Calculated properties

aluminum nitride (AlN), calcium-boron pair (Ca_{Al}–B_{Al}), charge +1, spin 1, about C1 symmetry, nucleus: Ca with 5 N at 2.18 to 2.92 Å, part of the defect, 2.92 Å from the atom with the most spin / PBEsol on HSE06 geometries / ⁴³Ca nuclear quadrupole coupling constant: -3.35 MHz / atomic spin population (Voronoi partitioning): 0.046 electrons
cubic Y2O3 (space group Ia-3), Ca on Y's site next to F on O's site, charge -1, spin 1/2, on the Y site with 6 O at a mean 2.28 Å, about C1 symmetry, nucleus: Ca with 5 O at 2.27 to 2.38 Å and 1 F at 2.30 Å, part of the defect, 4.24 Å from the atom with the most spin / r2SCAN on HSE06 geometries / ⁴³Ca nuclear quadrupole coupling constant: -4.05 MHz / atomic spin population (Voronoi partitioning): 0.001 electrons